{"compound": "Bi4SnSc5", "space_group": "I4/m, No. 87", "system": "(001)-oriented surface, 8.9 Å thick film", "method": "DFT (PBEsol)", "specific surface energy [J/m2]": 0.64}